Simulation summary

Compound & System & Method & Remark & Quadrupole coupling C_Q of ¹⁷O [MHz] \\
\hline
amorphous multicomponent oxide with In, Ga and Zn cations in a mole ratio of 2:1:2 & O atom (bonded to 2 Ga and 1 Zn; 1.61 Å from the defect) at interstitial H (charge +1; as a hydroxyl; nearest metals Zn at 2.4 Å, Zn at 2.4 Å, In at 2.5 Å, In at 2.6 Å and Ga at 2.7 Å) & HSE06 on r2SCAN geometries & such values missed their lab check; a learned potential made the glass & 5.11 \\
amorphous In-Ga-Zn oxide (In:Ga:Zn = 1:3:6) & O atom (bonded to 1 Ga and 2 Zn at 1.82 to 1.92 Å), defect-free, quenched sample 7 & HSE06 on r2SCAN geometries & such values missed their lab check; a learned potential made the glass & 5.48 \\